Formula  Space group  Case  Theory  Remark  Result
the reaction AlH(CH3)2* → Al(CH3)2* + H* on Al/Rh-terminated RhAl(110) precovered with 5.9 Cl per nm²  -  1.01 nm² cell  rev-vdW-DF2  this method missed its lab check on clean surfaces' barriers; a bond is so stretched that an adsorbate may be little more than its pieces; the layer rearranges into a higher form than its reference, and a lower one may exist; it may split as it lands  forward barrier Ea,fwd, referenced to the adsorbed reactant 0.06 eV
amorphous HfO2 with a surface fluorine density of 6.7 nm⁻²  -  surface Hf atom (bonded to 3 O and 2 F, and to F of the adsorbate; 3.4 Å below the adsorbate-free surface's top heavy atom) beside reacted NF3 (split into NO (with O from the slab, with no bond to the surface) and 3 × F (on Hf)), adsorbed at an areal density of 0.84/nm²  r2SCAN ΔSCF on r2SCAN+rVV10 geometries  its lab check passed, but had no case like this; one small patch, and a learned potential made the glass; the surface is metastable, as it has a lower form; its calibration, in a metal, may not carry over; other products may be lower; less sure for a transition metal in a compound  Hf 4f7/2 core ionization energy (relative to the vacuum level of the surface with no adsorbate, calibrated using one experimental peak) 23.04 eV
gas-phase reaction W(NH2)Cl5 + NH3 → W(NH2)2Cl4 + HCl  -  -  r2SCAN-D4//ωB97X-D3(BJ)  the same calculation in ωB97M-V missed its lab check on transition metals' reaction enthalpies  ΔH of reaction at 298 K 1.1 kJ mol⁻¹
B-doped silica glass with B/Si = 4/15 (simulated as Si30B8O72)  -  one CO2 molecule, at one cell's bottleneck, in a ring of 8 Si, 2 B and 10 O atoms, centred 1.78 Å from the nearest atom of the undisturbed glass, closest contact C to O 2.39 Å  PBE0-D3(BJ) on r2SCAN+rVV10 geometries  not checked against measurements; the glass is a bond-switching model  permeation barrier (highest point on the lowest-barrier path through the glass, relative to the free gas) 1.06 eV
GaAs  F-43m  Sb on As's site at the Ga core of the Lomer edge dislocation, Burgers vector 1/2⟨110⟩, line along ⟨110⟩, glide plane (001), core structure: 5/7 ring, one defect per 16.0 Å of line  r²SCAN  the crystal between the cell's cores is strongly sheared  d_min(Sb–X) in bulk, X = any neighboring atom, charge state 0 2.59 angstrom; Löwdin atomic charge on Sb in the bulk (q = 0) 0.22 e; ΔV_rel (bulk, q = 0) 11.3 Å³
wurtzite GaN  P63mc  Mg on Ga's site next to Si on Ga's site, in its lowest form at each charge  r²SCAN  not checked against measurements  lowest principal elastic dipole moment at charge 0 (positive sign: defect expands the lattice) -4.5 eV; P2 (q = 0), elastic dipole tensor eigenvalue with P1 ≤ P2 ≤ P3 (positive for expansion) -3.5 eV; P1 in the 0 charge state (elastic dipole principal values ordered P1 ≥ P2 ≥ P3, positive for dilatation of the crystal) -1.8 eV
surface-fluorinated α-Al2O3(0001), 10.2 F nm⁻²  -  ligand transfer F* + GeCl4 → Cl* + GeFCl3, which hands Cl to a top Al atom (originally bonded to 2 O and 2 F), simulation cell with a 1.37 nm² cross-section parallel to the surface  rev-vdW-DF2//r2SCAN+rVV10  r2SCAN+rVV10 missed its lab check on barriers; the starting site has a lower form  activation energy from the adsorbed state 0.40 eV; saddle-point energy relative to the separated reactants 0.10 eV; ETS − E_products(ads) 0.29 eV
NbN  P-6m2  Au migration by the vacancy mechanism, on N's site, paired with a vacancy of N  optB86b-vdW on r2SCAN geometries  the same calculation in r2SCAN missed its lab check  activation energy of diffusion at a fixed vacancy concentration 2.39 eV